Computed values

According to RPBE, cadmium at the aluminum position (next to 1 Al and 3 S) in a sheet of Al₂SeS (x_Cd = 7.14%) (remark: doubtful) has an E_vac − E_VBM of 5.84 eV.
According to PBE+D3, a sheet of BiSbSe2Te (space group R3m) (2 layers) has an E_vac − E_VBM of 5.31 eV.
At the PBEsol level, a (11-20) film of GaAl2Sb3 (about 9 Å thick ({110} on the underlying cubic axes), with Bi for the outermost Sb) shows an E_vac − E_VBM of 4.33 eV.
At the PBE level, an isolated sheet of InAl₅Se₄S₂ (remark: doubtful) shows an E_vac − E_VBM of 5.67 eV.
At the HSE06 level, the (100) surface of YSc4N5 (space group C2/m) (18.8 Å film) shows an E_vac − E_VBM of 4.28 eV.
According to AM05, HfO₂(100) surface (space group P4₂/nmc, tetragonal) (thickness t = 5.4 Å) has an E_vac − E_VBM of 4.45 eV.
At the rev-vdW-DF2 level, a sheet of BN (space group Fmm2) (2 layers) shows an E_vac − E_VBM of 5.92 eV.
At the PBEsol level, rutile-type ZrO₂(001) surface (space group P4₂/mnm, tetragonal) (thickness t = 8.1 Å) shows an E_vac − E_VBM of 5.19 eV.
According to r2SCAN, monoclinic NaOH(010) surface (thickness t = 6.7 Å) has an E_vac − E_VBM of 4.32 eV.
According to PBE+D3, cubic Rb₂Se(110) surface (thickness t = 11.5 Å) has an E_vac − E_VBM of 3.33 eV.
According to r2SCAN, PbSbAsO₆(112̄0) surface (space group P312, trigonal) (thickness t = 5.2 Å) has an E_vac − E_VBM of 7.07 eV.
According to PBEsol, an isolated sheet of AlInSe₂ (remark: doubtful) has an E_vac − E_VBM of 6.06 eV.